Computed values

According to ωB97M-V//ωB97X-D3(BJ), gaseous AsH(NEt2)2 (name: bis(diethylamino)arsine) has a N 2p share of the orbital emptied by vertical ionization of 78 %, a H 1s share of the orbital emptied by vertical ionization of 11 %, a C 2p share of the orbital emptied by vertical ionization of 9 % and a root-mean-square radius of the orbital emptied by vertical ionization of 2.1 Å.

According to ωB97M-V//ωB97X-D3(BJ), gaseous S(NEt2)2 (name: bis(diethylamido)sulfur) has a N 2p share of the orbital emptied by vertical ionization of 70 %, a C 2p share of the orbital emptied by vertical ionization of 11 %, a H 1s share of the orbital emptied by vertical ionization of 8 %, a S 3p share of the orbital emptied by vertical ionization of 5 % and a root-mean-square radius of the orbital emptied by vertical ionization of 1.8 Å.